Computed values

Formula	Space group	Case	Theory	Remark	Result
Y<sub>4</sub>Si<sub>3</sub>	No. 220	(211) surface plane, terminated by Y over Y and Si	r2SCAN	-	work function 2.41 eV
AlSiSe<sub>3</sub>	No. 162	point defect V<sub>Si</sub>	HSE06	further charges may be stable	transition level (0/2−) above E<sub>v</sub> 1.28 eV; transition level (0/2−) below E<sub>c</sub> 1.23 eV